DFT results

At the r²SCAN level, interstitial F at the asymmetric 70° grain boundary (10 -6 -4 1)/(8 -6 -2 -9) in hcp Ru (site ranked 42 of 79 from the most stable by a learned potential, 0.99 solute atoms per nm²) (remark: it moved off that site as it relaxed) shows a shortest F-Ru distance of 2.11 Å, a Bader charge of the F solute of -0.73 e and a Voronoi volume of the F solute of 12.1 Å³.